Computed values

1. 3C-SiC (space group F-43m), Si on C's site, net spin 1 μB at charge +1 and 0 μB at charge 0: HSE06 (remark: the carrier changes its orbital on the way; such barriers missed their lab check, and real ones can be far lower) classical e⁻ capture barrier (CCD curve crossing, q_initial = +1) 1.23 eV, Marcus-theory energy barrier to electron capture, initial charge +1 1.75 eV, activation barrier for capture of a hole at charge 0, Marcus model 0.00 eV
2. β-silicon nitride, nearest-neighbor C(Si)–Ge(Si) pair, M_tot = 0 μ_B at q = 0, M_tot = 1 μ_B at q = -1, metastable state at q = 0: r2SCAN (remark: from an extrapolated curve; such barriers missed their lab check, and real ones can be far lower) classical e⁻ capture barrier (CCD curve crossing, q_initial = 0) 0.04 eV, Marcus-theory energy barrier to electron capture, initial charge 0 0.00 eV, activation barrier for capture of a hole at charge -1, Marcus model 0.39 eV
3. monoclinic HfO2 (space group P21/c), vacancy of Hf next to interstitial H, net spin 1 μB at charge 0 and 0 μB at charge -1: HSE06 (remark: the host also self-traps holes; from an extrapolated curve; such barriers missed their lab check, and real ones can be far lower) ΔEb for hole capture, q = -1 (classical, from potential energy curves along the configuration coordinate) 0.03 eV
4. beta-gallium oxide, Se(O) defect, O site in a shell of 4 Ga, mean radius 2.01 Å, charge states +5 and +4 with net moments of 1 μB and 0 μB respectively: HISS (remark: it has rearranged away from the named sites; one charge is never the lowest (negative U); an unsure charge correction; the host also self-traps holes; such barriers missed their lab check, and real ones can be far lower) ΔEb for hole capture, q = +4 (classical, from potential energy curves along the configuration coordinate) 0.02 eV, activation barrier for capture of a hole at charge +4, Marcus model 0.03 eV
5. InGaZnO4 (space group P2/m), Li on Zn's site next to N on O's site, with its cations ordered, on the O site with 2 Ga + 2 Zn neighbours at a mean 2.03 Å, net spin 1 μB at charge +1 and 0 μB at charge 0: r2SCAN (remark: one charge is never the lowest (negative U); the spin is unsure; such barriers missed their lab check, and real ones can be far lower) classical e⁻ capture barrier (CCD curve crossing, q_initial = +1) 0.00 eV
6. monoclinic zirconia, As(O) defect, at the O site with 3 Zr neighbors (average distance 2.09 Å), spin moment 0 μB in the +1 charge state and 1 μB in the 0 charge state, with the +1 charge state in a metastable structure: DD-r²SCAN (remark: it has rearranged away from the named sites; a lower electronic state was found; one charge is never the lowest (negative U); the carrier changes its orbital on the way; from an extrapolated curve; such barriers missed their lab check, and real ones can be far lower) classical e⁻ capture barrier (CCD curve crossing, q_initial = +1) 0.03 eV
7. wurtzite gallium nitride (space group P63mc, hexagonal), nearest-neighbor Ca(Ga)–P(N) pair, total magnetic moment 1 μB for q = 0 and 0 μB for q = -1: r2SCAN (remark: the pair isn't bound at some charges; from an extrapolated curve; such barriers missed their lab check, and real ones can be far lower) ΔEb for hole capture, q = -1 (classical, from potential energy curves along the configuration coordinate) 0.06 eV
8. rutile titanium dioxide (space group P42/mnm, tetragonal), Rh(Ti) defect, total magnetic moment 1 μB for q = 0 and 0 μB for q = -1: r2SCAN (remark: depends on the cell's size; such barriers missed their lab check, and real ones can be far lower) classical e⁻ capture barrier (CCD curve crossing, q_initial = 0) 0.40 eV, Marcus-theory energy barrier to electron capture, initial charge 0 0.39 eV